First-principles data

Q: What does r2SCAN+rVV10 give for the reaction Si-C + H2 → Si-H + H-C of one molecule with one Si-C bond in non-crystalline SiCN hydrogenated to 21 at.% H (cell formula Si46N32C26H28) (single typical site: bond length 1.9 Å, Si under attack with 3 N and 1 C neighbors, departing C with 1 H and 3 Si neighbors and angles to the bond of 87°, 123° and 136°) (remark: the glass is a bond-switching model; this glass's gap and easiest reactions may be those of defects)?
A: The zero-point contribution to the precursor-state energy (referenced to the gas-phase molecule and pristine glass) is 0.11 eV and the ZPE-corrected minus uncorrected reaction energy (both measured from the free gas and the empty glass) is 0.31 eV.